Simulation summary

According to r2SCAN, for its lowest face, Ti2V5W5Cd6 (P4mm) has an E_surf of 0.64 J m-2 and a Φ of 4.06 eV.

According to r2SCAN+rVV10, La4PtGa3 (Pmm2) has a density ρ of 7.45 g/cm3, a signed distance to the hull of all other phases (positive above) of 39 meV per atom, a crystal binding energy relative to isolated atoms of 4.80 eV per atom and a total DOS at the Fermi energy of 0.85 per eV per atom.

At the r2SCAN level, BeGeN2 (Pmc21) shows a density ρ of 4.96 g/cm3, a signed distance to the hull of all other phases (positive above) of -164 meV per atom and a crystal binding energy relative to isolated atoms of 5.08 eV per atom.

According to r2SCAN, lutetium scandate (R-3) has a magnetic moment per atom of 0.00 Bohr magnetons per atom.

At the HSE06 level, Zr4O11H6 (C2) shows a theoretical bandgap energy of 5.40 eV.

According to PBEsol, at the ground state's structure, Sr2CaAlO4F (Ima2) has an estimated energy separation from the Ce³⁺ 5d state to the conduction band minimum of 1.22 eV.

At the r2SCAN level, Ru3IrTe6Se2 (R-3) shows a magnetic moment per atom of 0.00 Bohr magnetons per atom.

According to r2SCAN+rVV10, KSbO3 (R-3) has an EST(h⁺) of 1.12 eV and a self-trapped hole level depth of 2.77 eV.